Computed values

Sr2LaAg in P4mm, No. 99 was studied in DFT (r2SCAN), where its mean Sr Bader volume equals 37.0 Å3, its mean La Bader volume equals 43.8 Å3 and its mean Ag Bader volume equals 40.9 Å3.